DFT results

Compound  Symmetry  System  Functional  Remark  Valence band maximum below the vacuum level [eV]
RaSr₂S₃ (11-20) surface  P-3m1  8.7 Å film  HSE06  -  4.62
ordered Cd₀.₄Zn₀.₆S₀.₂Te₀.₈ (11-20) surface  R3m  8.6 Å film  HISS  -  6.16
La2MnNiO6  P21/c  (010) surface, 10.8 Å film  r2SCAN  -  5.42
CdHg₂SSe₂ (100) surface  Cmc2₁  6.4 Å film  HSE06  -  6.37
Si2Se  Cmcm  sheet, 1 layer  LDA  -  4.77
ordered MoS₀.₅Te₁.₅  C2/m  two-dimensional crystal, 4 layers  LDA  -  4.70
NiSeO₃ (100) surface  Pnma  11.7 Å film  HSE06  not the ground state  7.72
Sr₂HfBiO₆ (010) surface  P2₁/c  11.9 Å film  PBEsol  -  5.32
InGa4P4As  R3m  (11-20) surface, 7.9 Å film  SG4  -  5.14
FrPbCO₃F (11-20) surface  P-6m2  10.8 Å film  N12-SX  -  6.18
ordered In₀.₂₅Al₀.₇₅As (11-20) surface  P3m1  6.1 Å film  HSE06  -  5.84
FrRbMnF₆ (110) surface  F-43m  6.3 Å film  PBEsol  -  6.63
ordered Hg₀.₅Mg₀.₅Te (11-20) surface  R3m  6.9 Å film  WC  -  5.29
MgZn₂S₂Te (010) surface  Imm2  10.2 Å film  PBEsol  -  5.02
VPt3S4Se4  Pm  sheet, 1 layer  HSE06+D3  doubtful  6.11
Cd₂HgS₂Te (100) surface  I-4m2  10.8 Å film  LDA  -  5.50
Lu2Zr2O7  C2/m  (010) surface, 9.2 Å film  r2SCAN  -  6.28
CaIrO4  P21/c  (010) surface, 5.1 Å film  r2SCAN  -  5.65
RhGaSe3  P21/m  sheet, 2 layers  LDA  -  5.62
KNa₂P (100) surface  Pmmn  19.6 Å film  LDA  -  3.39
LaAgOSe (100) surface  P4/nmm  4.1 Å film  vdW-DF2  -  5.02
KAuSe (010) surface  Cmcm  12.2 Å film  r2SCAN  -  4.51
KGdTe₂ (11-20) surface  R-3m  8.9 Å film  HSE12  -  5.10
FrLi₂As  -  film, in (010) orientation,, about 14 Å thick (on the ordered crystal's own axes)  HSEsol  -  3.01